Simulation summary

At the DFT-r2SCAN level, MoSi5Ge6 (P3m1, #156) shows a ρ_calc of 4.322 g/cm³, an avg. NN distance rNN of 2.401 angstrom, an a-axis length of 3.882 angstrom, a unit cell dimension c of 19.79 angstrom and a mean distance d_avg of the 4 nearest atoms from the Ge site of 2.411 angstrom.